First-principles data

When CaCu<sub>2</sub>O<sub>3</sub> in Cmmm, #65 is calculated with DFT-r2SCAN, the net moment is 0.00 μB per atom. When A15 V<sub>3</sub>Ga is calculated with DFT-r2SCAN, the net moment is 0.00 μB per atom.